Calculated properties

| Crystal | Symmetry | System | Functional | Remark | Result |
|---|---|---|---|---|---|
| Hf₄Se₃Te₅ | P3m1, no. 156 | phosphorus-for-selenium substitution (site 3 of 3), 16.7% P substitution | PBE+D3(BJ) | - | DOS near E_F (about ±0.4 eV) 0.305 states/eV per atom |
| CdHgZn₂S₄ | P3m1, no. 156 | neutral cadmium on the mercury site, pure-element reservoirs, 32-atom supercell | optB88-vdW | doubtful: it includes the strain energy of another functional's geometry | E_form -1.20 eV |
| Cd₂SbPS₆ | - | 2D sheet | HSE06 hybrid DFT | doubtful | IP 6.80 eV |
| TaNbC | P3m1, no. 156 | - | PET-OMat-S (machine-learned potential) | - | modulus of rigidity (Hill average) 100.7 GPa; aggregate Young's modulus Y (VRH) 262.1 GPa; single-crystal elastic constant C11 400.9 GPa; single-crystal elastic constant C12 111.5 GPa; single-crystal elastic constant C13 132.7 GPa; single-crystal elastic constant C33 422.8 GPa |
| 2H-PbI2 | P-3m1 | sheet, 2 layers | rVV10 | - | IP 6.33 eV |
| ZnSiPAs | R3m, no. 160 | - | DFT-LDA | - | cell volume per atom 19.7 Å³ per atom |
| Pb₃MgSe₂Te₂ | R3̄m, no. 166 | neutral lead vacancy defect (next to 6 Te), cell size N_atoms = 32 | DFT (PBEsol) | - | computed largest energy gap near the Fermi level 0.499 eV; computed gap between the highest occupied and lowest unoccupied levels 0.000 eV |
| SnCu | - | (101̄0)-cut slab, slab thickness of about 7 Å | DFT (PBEsol) | - | unit cell dimension a 4.115 Å; lattice constant b 4.991 Å; nearest-neighbor distance averaged over all atoms 2.546 Å; thickness t measured between outermost atomic centres 5.441 Å |
| In₂Ga₂AlP₅ | R3m, no. 160 | - | PET-OMat-S+D3(BJ) (machine-learned potential) | - | B_0 75 GPa |
| TaMoSe₄ | Cm, no. 8 | 2D sheet, N = 4 layers | PBE+D3(BJ) | - | workfunction 5.45 eV |
| KNa₂AuO | P4/mmm, no. 123 | - | HSE06+D3(BJ) | - | computed bandgap 1.63 eV |
| Al₂BN₃ | - | 2D sheet | DFT (PBEsol) | - | computed largest energy gap near the Fermi level 3.312 eV; computed gap between the highest occupied and lowest unoccupied levels 3.312 eV |